Calculated properties

[rev-vdW-DF2 with HSE06 band edges] ZnTe [F-43m], C on Te's site, with the pure elements as reservoirs (remark: not checked against measurements): formation energy with Fermi level in mid gap = 3.34 eV, most stable charge with Fermi level in mid gap = -2 e
[r2SCAN+rVV10] Pca2_1 ZrO2 (110) slab in vacuum (8 cation layers), polar axis ∥ c, biaxial strain ε = +3%, uncapped (remark: this method missed its lab check): change from the bulk in the spacing between cation layers 1 and 2 (counted from the surface, mean of both faces) = -20.7 %, change from the bulk in the spacing between cation layers 2 and 3 (counted from the surface, mean of both faces) = 10.0 %, change from the bulk in the spacing between cation layers 3 and 4 (counted from the surface, mean of both faces) = -7.5 %, change from the bulk in the spacing between cation layers 4 and 5 (counted from the surface, mean of both faces) = 4.8 %
[rev-vdW-DF2] CFCOH adsorbed on Ru(0001): zero-point energy change on adsorption = 0.07 eV, net Bader charge on the adsorbate = -0.50 e, work function change on adsorption (one adsorbate per 1.02 nm²) = 0.08 eV, highest harmonic wavenumber of the adsorbate = 3574 cm-1
[ωB97M-V//ωB97X-D3(BJ)] ion-pair production in the gas phase (e + AlHI2 → AlI2⁺ + H⁻ + e) (remark: not checked against measurements): thermochemical threshold energy at 0 K = 9.81 eV